Simulation summary

| formula | symmetry | case | theory | remark | result |
|---|---|---|---|---|---|
| PbCdTe<sub>2</sub> | P-6m2 | - | rev-vdW-DF2 | doubtful | density of states within about 0.2 eV of the Fermi level 0.353 states/eV per atom |
| AuTlO<sub>2</sub> | P4mm | - | LDA | doubtful: it includes the strain energy of another functional's geometry | formation energy -0.3 eV/atom |
| YSc<sub>2</sub>Ga<sub>2</sub>N<sub>5</sub> | R3m | - | RPBE | - | hole mass (harmonic mean over directions) 0.669 m_e |
| Sn5O6 | P21/c | +3.6% uniaxial strain along [001], other dimensions held | rev-vdW-DF2 | - | electron effective mass 0.73 m_e |